Computed values

Task: estimate the SevenNet-l3i5 (machine-learned potential) result for orthorhombic TaVN₂ (space group Pmm2, #25).
Answer: E_f -1.02 eV/atom

Q: What does r2SCAN give for AlBN2 (space group R3m) (+2% biaxial strain in the (0001) plane) (remark: doubtful)?
A: The directional harmonic mean hole mass ⟨1/mh*⟩⁻¹ is 0.622 m0.

Q: What does PBE+D3(BJ) give for trigonal Pb₂SiGeN₄ (space group P3m1, #156) (biaxial ε∥ = -1%, (0001) plane)?
A: The a is 3.150 Å, the c is 14.42 Å, the crystal density is 7.654 g/cm^3, the nearest-neighbor distance averaged over all atoms is 1.927 Å, the shortest bond length from Pb to its first coordination sphere is 2.249 Å and the maximum distance from Pb to its first-shell neighbors is 2.253 Å.

Q: What does PBE give for orthorhombic LaPdGa₂ (space group Cmmm, #65)?
A: The DOS within ~0.2 eV of EF is 0.628 states/eV per atom.

Task: estimate the PBE result for tetragonal WReO₆ (space group P4/mmm, #123) (at 6 gigapascals).
Answer: D(EF) 0.168 states/eV per atom

Q: What does PBE give for Ag6SiMoO8 (space group R3) (+1.5% biaxial strain in the (10-10) plane) (remark: doubtful)?
A: The directional harmonic mean hole mass ⟨1/mh*⟩⁻¹ is 4.359 m0.

Task: estimate the r²SCAN+D3(BJ) result for trigonal GeHg₂SnO₅ (space group P3m1, #156) (at 3 gigapascals).
Answer: change in cell volume -5.709 %

Q: What does PBE give for orthorhombic Hf₃ZrO₈ (space group Amm2, #38) (-1% [001] uniaxial strain)?
A: The a is 3.601 Å, the cell length b is 7.200 Å, the c is 10.38 Å, the crystal density is 9.314 g/cm^3, the nearest-neighbor distance averaged over all atoms is 2.070 Å and the shortest bond length from O to its first coordination sphere is 2.066 Å.

Q: What does GFN1-xTB (tight binding) give for monoclinic AlB₄N₃As₂ (space group Cm, #8) (at 3 gigapascals) (remark: doubtful: it relaxed to a cell whose proportions differ from the given one's by over 8%)?
A: The cell volume per atom is 11.5 Å³/atom.

Q: What does PBEsol give for trigonal Al₄N₃P (space group P3m1, #156)?
A: The cell volume per atom is 12.5 Å³/atom.

Task: estimate the PET-MAD-S 1.6 (machine-learned potential) result for monoclinic ScIn₄AlN₆ (space group Cm, #8).
Answer: bulk modulus K 145 GPa

Task: estimate the SevenNet-0 (machine-learned potential) result for trigonal Zr₁₀SiAsSb₆ (space group P3̄1m, #162) (+2% [0001] uniaxial strain).
Answer: E_strained − E_unstrained 1.739 meV atom⁻¹ and uniaxial stress (tension positive) 1.239 GPa

Task: estimate the PBE result for orthorhombic ErNiSn (space group Pnma, #62).
Answer: E_f -0.67 eV/atom

Task: estimate the PET-OMAD-S (machine-learned potential) result for Al2AsSb (space group P4/mmm).
Answer: lowest ω_opt(Γ) (< 0 if imaginary) -72.21 cm^-1

Task: estimate the LDA result for Ge2Si4C (space group Cm) (-1% biaxial strain in the (010) plane).
Answer: maximum distance from Ge to its first-shell neighbors 2.394 Å and relative change in the (010) interplanar spacing 0.560 %

Task: estimate the PBEsol result for hexagonal Ni₂SbBr (space group P6̄m2, #187) (at 10 gigapascals).
Answer: DOS within ~0.2 eV of EF 0.451 states/eV per atom and mean magnitude of the group velocity on the Fermi surface 5.012 10⁵ m/s